copper tantalum telluride in P-43m, cubic; DFT-r2SCAN; volumetric mass density 6.91 g cm⁻³; energy above the convex hull of competing phases -92 meV per atom; energy of cohesion 3.91 eV per atom
AcIrI in R-3m, rhombohedral; rev-vdW-DF2; volumetric mass density 8.93 g cm⁻³; energy above the convex hull of competing phases -26 meV per atom; DOS at the Fermi level 0.30 per eV per atom
MgHf2N3 in Immm; DFT-r2SCAN; volumetric mass density 10.44 g cm⁻³; energy above the convex hull of competing phases 18 meV per atom; energy of cohesion 6.56 eV per atom; DOS at the Fermi level 0.18 per eV per atom
Bi6IO12 in R-3; r2SCAN+rVV10; volumetric mass density 8.82 g cm⁻³; energy of cohesion 3.80 eV per atom
SrY8Co4 in I4/m, tetragonal; DFT-r2SCAN; volumetric mass density 4.65 g cm⁻³; energy above the convex hull of competing phases 155 meV per atom; energy of cohesion 4.04 eV per atom; DOS at the Fermi level 0.81 per eV per atom
lithium calcium silicate in I-42m, tetragonal; DFT-r2SCAN; volumetric mass density 2.97 g cm⁻³; energy above the convex hull of competing phases -19 meV per atom; energy of cohesion 5.57 eV per atom
CdAsP in C2, monoclinic; r2SCAN+rVV10; volumetric mass density 5.16 g cm⁻³; energy above the convex hull of competing phases 15 meV per atom; energy of cohesion 2.78 eV per atom
Zr2InC MAX phase; DFT-r2SCAN; volumetric mass density 6.98 g cm⁻³; energy above the convex hull of competing phases -36 meV per atom; energy of cohesion 6.18 eV per atom; DOS at the Fermi level 0.26 per eV per atom [expt.: density 7.1 g/cm³ (theoretical density from lattice parameters)]
Mn3Fe4V6O24 in P-1, triclinic; r2SCAN+U; volumetric mass density 3.80 g cm⁻³; energy above the convex hull of competing phases -3 meV per atom
CuCd2AlS4 in I-4; DFT-r2SCAN; volumetric mass density 4.27 g cm⁻³; energy above the convex hull of competing phases 7 meV per atom; energy of cohesion 3.56 eV per atom
kesterite Cu2BeSnS4; r2SCAN+rVV10; volumetric mass density 4.38 g cm⁻³; energy above the convex hull of competing phases 15 meV per atom; energy of cohesion 4.12 eV per atom
ScNiAl2 in Cmcm, orthorhombic; DFT-r2SCAN; volumetric mass density 4.15 g cm⁻³; energy above the convex hull of competing phases -51 meV per atom; energy of cohesion 4.65 eV per atom; DOS at the Fermi level 0.40 per eV per atom